First-principles data

1. La₃CuZn₂ [P4/mmm, No. 123]: r2SCAN average partial charge on lanthanum by Bader partitioning 1.15 e, average partial charge on copper by Bader partitioning -1.25 e, average partial charge on zinc by Bader partitioning -1.10 e
2. BiMgMnO6 [P-1]: r2SCAN K_0 129 GPa
3. MnNi₃Ga₂ [P4/mmm, No. 123]: r2SCAN imaginary part of the interband dielectric function at 3 eV 9.9, imaginary part of the interband dielectric function at 5 eV 8.7
4. KTmMnTe3 [Cmcm]: r2SCAN+rVV10 cell volume per atom 32.2 Å³ per atom
5. Y4Al3 [P6/mmm]: r2SCAN Y 4d PDOS at E_F (states/eV/Y atom) 0.84, Al 3p PDOS at E_F (states/eV/Al atom) 0.35
6. Ag(AsF6)F [Imma]: r2SCAN K_0 12 GPa
7. Li₂FeRh₃O₈ [R3̄m, No. 166]: r2SCAN+U Fe 3d orbital occupancy per atom 5.7, occupied Fe 3d band centre relative to E_F -6.15 eV, Rh 4d orbital occupancy per atom 7.1, occupied Rh 4d band centre relative to E_F -2.80 eV, O 2p orbital occupancy per atom 4.9, occupied O 2p band centre relative to E_F -3.87 eV
8. ZrZn₅ [P6/mmm, No. 191]: r2SCAN Zn–Zn nearest-neighbor distance 2.51 Å, minimum Zr–Zn interatomic distance 2.96 Å
9. KO₄H₄F [Pbca, No. 61]: r2SCAN minimum O–H interatomic distance 0.98 Å, minimum H–F interatomic distance 1.56 Å, minimum K–F interatomic distance 2.70 Å
10. TlCrS₂ [R3m, No. 160]: r2SCAN magnetic moment at the Cr site 2.82 μ_B
11. Sr₂VMoO₆ [Fmm2, No. 42]: r2SCAN+U minimum V–O interatomic distance 1.88 Å, minimum Mo–O interatomic distance 1.90 Å, minimum Sr–O interatomic distance 2.68 Å
12. AgCuSc₂O₄ [P6̄m2, No. 187]: r2SCAN with spin–orbit coupling spin splitting of the valence band 4 meV, conduction-band spin splitting 0.00 meV
13. Sc₃Ni₂Al₇ [R3̄m, No. 166]: r2SCAN L* value 78, CIELAB red-green coordinate a* 2, CIELAB b* 0.00, chroma C* 2
14. WNi₆Zn [P4/mmm, No. 123]: r2SCAN imaginary part of the interband dielectric function at 0.5 eV 21, imaginary part of the interband dielectric function at 0.75 eV 82, imaginary part of the interband dielectric function at 1 eV 64, imaginary part of the interband dielectric function at 1.25 eV 53, imaginary part of the interband dielectric function at 1.5 eV 60, imaginary part of the interband dielectric function at 2 eV 36
15. Sr₄CaNb₃O₁₂ [Im3̄m, No. 229]: r2SCAN cell volume per atom 13.7 Å³ per atom
16. YPtSi [P6̄m2, No. 187]: r2SCAN λ at the reflectance dip 400 nm, dip reflectivity R_dip 16 %
17. alpha-UB₂C: r2SCAN minimum B–C interatomic distance 1.51 Å, minimum U–C interatomic distance 2.48 Å
18. LaZnIn₄ [P2₁/m, No. 11]: r2SCAN C11 77.3 GPa, C12 52.5 GPa, C13 40.8 GPa, C22 85.1 GPa, C23 36.2 GPa, C33 88.0 GPa
19. Sc₅Zn₄Ga [P4/mmm, No. 123]: r2SCAN imaginary part of the interband dielectric function at 3 eV 13, imaginary part of the interband dielectric function at 5 eV 7.9
20. Rb₃La₃CeS₈ [R3̄m, No. 166]: r2SCAN+rVV10 ab-plane hole mass 1.9 m_0, hole effective mass along c 5.2 m_0
21. Ca₂Ni₄SnSb₃ [P4̄m2, No. 115]: r2SCAN main component V_zz of the EFG tensor at Ca 0.68 ×10²¹ V/m², electric field gradient asymmetry η at the calcium nucleus 0.62, magnitude of the Ca quadrupole coupling constant 0.666 MHz, highest-frequency Ca NQR line 0.137 MHz, main component V_zz of the EFG tensor at Sn -16.4 ×10²¹ V/m², electric field gradient asymmetry η at the tin nucleus 0.00
22. Sr₃Sm₂PuN₆ [C2/m, No. 12]: r2SCAN local magnetic moment on Pu excluding 4f moments 2.43 μ_B
23. PbMnInCl₅ [C2/c, No. 15]: r2SCAN+U+rVV10 cell volume per atom 30.8 Å³ per atom
24. In14SnSb [Amm2]: r2SCAN average partial charge on indium by Bader partitioning 0.04 e, average partial charge on tin by Bader partitioning -0.04 e, average partial charge on antimony by Bader partitioning -0.50 e